DFT results

BaIn2O4 (P2_1/c), (1 0 0) surface plane, outermost layer O, subsurface BaIn
functional: r²SCAN
calculated Eg(surface): 1.86 eV

Na3As (P6_3/mmc), (10-11) surface plane, outermost layer Na, subsurface 2 Na
functional: r²SCAN
calculated Eg(surface): 0.46 eV

K2Co(HPO3)2·2H2O (C2/m), (1 0 0) surface plane, outermost layer H, subsurface K
functional: r2SCAN+U
calculated Eg(surface): 3.65 eV

Sr3Al2As4 (C2/c), (1 1 0) surface plane, outermost layer AlAs, subsurface Sr
functional: r2SCAN+rVV10
calculated Eg(surface): 1.48 eV

Na2S2O6·2H2O (Pnma), (0 1 1) surface plane, outermost layer O, subsurface O and Na
functional: r²SCAN
calculated Eg(surface): 5.93 eV

Ba2Ti7O16 (R-3), (11-23) surface plane, outermost layer 2 O, subsurface 3 O
functional: r²SCAN
calculated Eg(surface): 2.69 eV

In7GeIrO8 (F-43m), (1 1 0) surface plane, outermost layer a half layer of In4O2, subsurface O
functional: r²SCAN
calculated Eg(surface): 0.55 eV

SrMg2N2 (P-3m1), (0001) surface, ending in Mg over N
functional: r²SCAN
calculated Eg(surface): 1.53 eV

CaSb2F8 (C2/m), (1 1 0) surface plane, outermost layer F, subsurface F and Sb
functional: r2SCAN+rVV10
calculated Eg(surface): 4.97 eV

Mg4TiN4 (P-1), (10-1) surface, ending in Mg over N, Mg, N, Mg and MgN
functional: r²SCAN
calculated Eg(surface): 1.88 eV

CuAlTeSe (Cc), (010) surface, ending in AlTeSe over Cu
functional: r²SCAN
calculated Eg(surface): 1.29 eV

NiAs2O6 (P-31m), (10-12) surface, ending in O over As
functional: r2SCAN+U
calculated Eg(surface): 2.73 eV

TiVF6 (Fm-3m), (2 1 0) surface plane, outermost layer F (out of TiVF4), subsurface a half layer of F, TiVF3 (out of TiVF4) and 2 F
functional: r2SCAN+U
calculated Eg(surface): 0.74 eV

Sr5(PO4)3F (P63/m), (10-11) surface, ending in half a plane of O over Sr, half a plane of O and O
functional: r²SCAN
calculated Eg(surface): 4.59 eV

stannite Cu2MnSnSe4 (I-42m), (001) surface, ending in half a plane of Cu over 2 Se, pattern: 1 of 2 that end so
functional: r²SCAN
calculated Eg(surface): 0.16 eV

Ca2BiO4 (Fd-3m), (1 1 1) surface plane, outermost layer a half layer of Ca, subsurface Bi
functional: r²SCAN
calculated Eg(surface): 0.11 eV

C4H4BrCsN2O3 (P2_1/c), (0 0 1) surface plane, outermost layer H, subsurface O
functional: r2SCAN+rVV10
calculated Eg(surface): 3.31 eV

Al2BiSb (I-42d), (110) surface, ending in Al2BiSb over Al2BiSb
functional: r2SCAN+rVV10
calculated Eg(surface): 0.74 eV

SrGa2B2O7 (Cmcm), (1 1 0) surface plane, outermost layer O, subsurface GaO2
functional: r²SCAN
calculated Eg(surface): 4.32 eV

brannerite-type CuV2O6 (C2/m), (0 1 0) surface plane, outermost layer a half layer of CuV2O6, subsurface CuV2O6
functional: r²SCAN
calculated Eg(surface): 0.70 eV

Al2SiO4F2 (Pnma), (100) surface, ending in half a plane of O2F4 over 2 Al
functional: r²SCAN
calculated Eg(surface): 5.47 eV

PtSe2 (Pbca), (0 0 1) surface plane, outermost layer Se, subsurface Pt
functional: r2SCAN+rVV10
calculated Eg(surface): 0.98 eV

GeAsP (P2_1), (0 0 1) surface plane, outermost layer As, subsurface P
functional: r2SCAN+rVV10
calculated Eg(surface): 1.07 eV

Na2UO2(BO3) (Cmcm), (1 1 0) surface plane, outermost layer O, subsurface O
functional: r2SCAN+U
calculated Eg(surface): 1.75 eV

argutite (GeO2), (1 1 0) surface plane, outermost layer O, subsurface Ge2O2
functional: r²SCAN
calculated Eg(surface): 2.24 eV

ordered Mg0.5Zn0.5Se (P-4m2), (1 1 2) surface plane, outermost layer MgZnSe2, subsurface MgZnSe2
functional: r2SCAN+rVV10
calculated Eg(surface): 2.43 eV

Sn2Te5 (C2/m), (001) surface, ending in half a plane of Te over Te and Sn
functional: r2SCAN+rVV10
calculated Eg(surface): 0.17 eV

Sr(NO3)2 (Pa-3), (111) surface, ending in 3 O over 3 O and 3 N
functional: r²SCAN
calculated Eg(surface): 3.55 eV

BaIr2Si9 (C2/c), (0 1 0) surface plane, outermost layer a half layer of Si, subsurface Ba
functional: r²SCAN
calculated Eg(surface): 0.00 eV

LiCaMgSiN3 (C2/m), (1 1 -1) surface plane, outermost layer CaN, subsurface LiMg
functional: r²SCAN
calculated Eg(surface): 1.84 eV

IrF4 (Fdd2), (1 1 0) surface plane, outermost layer a half layer of F, subsurface a half layer of F and F
functional: r²SCAN
calculated Eg(surface): 0.22 eV

ordered Hg0.4Cd0.4Zn0.2Se (I-4m2), (1 0 0) surface plane, outermost layer Hg2Cd2ZnSe5, subsurface Hg2Cd2ZnSe5
functional: r2SCAN+rVV10
calculated Eg(surface): 0.28 eV